{"formula": "ZnBeSe₂ (110)", "sg": "I4̄2d, tetragonal", "xc": "r2SCAN", "surface energy [J/m2]": 0.48}
{"formula": "Cs₂CaGeO₄ (100)", "sg": "I4̄, tetragonal", "xc": "r2SCAN", "surface energy [J/m2]": 0.61}
{"formula": "Zr₃₆Cd₁₈N₁₉", "sg": "Amm2, orthorhombic", "xc": "r2SCAN", "volume [Å³/atom]": 16.8}
{"formula": "Sc6Zr2Ta2C9", "sg": "P-1", "xc": "r2SCAN", "density [g/cm³]": 6.19, "energy above competing phases [meV/atom]": 32, "cohesive energy [eV/atom]": 7.07, "states at Fermi level [per eV per atom]": 0.25}
{"formula": "Li₃InGa₂O₆ (131)", "sg": "C2/m, monoclinic", "xc": "r²SCAN+rVV10", "surface energy [J/m2]": 1.01}
{"formula": "CuMg₁₅O₁₆", "sg": "I4/mmm, tetragonal", "case": "ion: O, by: vacancy, directions: 1", "xc": "r²SCAN+U (on a learned potential's structures, which DFT didn't relax again where its forces were small, with any size correction from that potential's own relaxations)", "migration barrier for O by vacancies along the easiest path [eV]": 2.32}
{"formula": "ScFeB₂", "sg": "Pnma, orthorhombic", "xc": "r2SCAN", "bulk modulus [GPa]": 182}
{"formula": "Zn₃FeO₄", "sg": "Pmn2₁, orthorhombic", "xc": "r²SCAN+U", "formation energy [eV/atom]": -1.61}
{"formula": "TlBa₂TaO₆", "sg": "R3̄, rhombohedral", "xc": "r2SCAN", "volume [Å³/atom]": 15.0}
{"formula": "Na3Ba2Th3F18", "sg": "Im-3m", "xc": "r²SCAN+rVV10", "net magnetic moment [μB/atom]": 0.00}
{"formula": "Na₃CrO₄ (230)", "sg": "Pmn2₁, orthorhombic", "xc": "r2SCAN", "surface energy [J/m2]": 0.42}
{"formula": "V₂F₉", "sg": "Cc, monoclinic", "xc": "r²SCAN+U+rVV10", "volume [Å³/atom]": 11.9}